Simulation summary

Task: estimate the hybrid DFT (HSE06) result for a Ga vacancy with 2 extra H atoms near the Al2O3/GaN(0001) interface (interface 1 (Al2O3 on Ga-polar GaN(0001)), 0.8 Å into the GaN) (remark: one site in one model; a broken-symmetry spin state; not checked against measurements).
Answer: binding energy (positive if bound) relative to 2 free H atoms (charge 0 before and after) 9.62 eV

Q: What does DFT (r2SCAN) give for an O vacancy with added 2 H near the interface of orthorhombic Hf0.5Zr0.5O2(100) on amorphous SiO2 (5.9 Å into the orthorhombic Hf0.5Zr0.5O2 from interface 1) (remark: one site in one model; the passivant doesn't stay bonded at the defect; not checked against measurements)?
A: The binding energy (positive if bound) relative to 2 free H atoms (Fermi level at the VBM of orthorhombic Hf0.5Zr0.5O2) is 8.39 eV.

Task: estimate the hybrid DFT (HSE06) result for an O vacancy decorated with 2 H atoms in the interfacial region of SiO2 on GaN(1-100) (distance from interface 1 into the amorphous SiO2: 0.7 Å) (remark: one site in one model; not checked against measurements).
Answer: binding energy (positive if bound) relative to 2 free H atoms (charge +1 before and after) 4.80 eV, binding energy (positive if bound) relative to 2 free H atoms (charge 0 before and after) 4.12 eV and binding energy (positive if bound) relative to 2 free H atoms (Fermi level at the CBM of GaN) 4.12 eV

Q: What does hybrid DFT (HSE06) give for an N vacancy decorated with 2 H atoms in the interfacial region of Al2O3 on Al0.25Ga0.75N(0001) (interface 1 (Al2O3 on Ga-polar Al0.25Ga0.75N(0001)), 1.5 Å into the Al0.25Ga0.75N) (remark: one site in one model; the defect moves or rebonds away from this site; includes a wider rearrangement of the stack; a lower state of another sort isn't counted; an unsure charge correction; its depth differs with its charge; not checked against measurements)?
A: The binding energy (positive if bound) relative to 2 free H atoms (charge +3 before and after) is 3.89 eV and the binding energy (positive if bound) relative to 2 free H atoms (Fermi level at mid-gap of Al0.25Ga0.75N) is 3.89 eV.